At the r2SCAN+rVV10 with HSE06 band edges level, Te on Sb's site in Sb2Se3 in C2/m (site 4i at 0.3 0 0.86) (remark: further charges may be stable) shows a (1+/1-) transition level above the valence band of 0.75 eV and a (1+/1-) transition level below the conduction band of 0.08 eV. According to r2SCAN, a (100)-oriented germanium-III surface (terminated by Ge over Ge, Ge and Ge) has an occupied surface-state level above the bulk VBM of 0.17 eV, an offset of the empty surface band minimum below the bulk CBM of 0.23 eV and a mean of the two principal surface stresses (tension positive) of -0.7 N/m. At the r2SCAN level, the (100) surface of BiSc3S6 in P21/m (ending in S over Sc and S and, on the other side, ending in S over Sc, S and S) shows a mean E_surf of 0.55 J/m2, an offset of the empty surface band minimum below the bulk CBM of 0.21 eV and a mean surface stress (f_xx + f_yy)/2 (tension positive) of 0.0 N/m. According to HSE06, Ca vacancy in CaGe4O9 in C2 has a (2+/1+) double donor level above the valence band of 0.84 eV, a (2+/1+) double donor level below the conduction band of 4.33 eV, a (1-/2-) double acceptor level above the valence band of 1.37 eV and a (1-/2-) double acceptor level below the conduction band of 3.79 eV. According to r2SCAN, Ta migration by the interstitial mechanism in HfO2 in Pca21 (polar orthorhombic, charge +2, unpaired electrons: 1) (remark: r2SCAN's barrier changed by +0.33 eV from the smaller supercell to the larger, so it may not be converged in the cell's size) has a migration barrier E_m in the [0 0 1] direction of 2.31 eV and an upper-bound migration barrier for 2D percolation within the (0 1 0) plane of 2.40 eV. According to r2SCAN, a dilute Y solute in BaNi9As5 in P63/mmc (remark: it replaces Ba; with a chemical potential of -3.53 eV for the replaced atom) has a solution energy referenced to the solute's elemental chemical potential of -2.43 eV. According to r2SCAN, the (001) surface of Mo2Cr3C2 in C2/m (ending in half a plane of Cr over Mo) has a μ_loc (topmost Cr atoms) of 2.89 Bohr magnetons. According to r2SCAN, a (001)-oriented triclinic calcium arsenate fluoride apatite surface (terminated by CaF over As) has a surface energy of 1.69 J/m2.